First-principles data

Within HSE06 on r²SCAN geometries, a Ga atom (bonded to 5 O; 2.55 Å from the defect) at interstitial H (charge -1; as a hydroxyl; nearest metals Ga at 2.6 Å, Zn at 2.6 Å, Zn at 2.8 Å, In at 2.9 Å and In at 3.1 Å) in amorphous InGaZnO4 (remark: such values missed their lab check; a learned potential made the glass; metals trap two of the electrons, and in HSE06 such forms are almost never as stable as charge +1) is found to have a ⁷¹Ga C_Q of -15.9 MHz.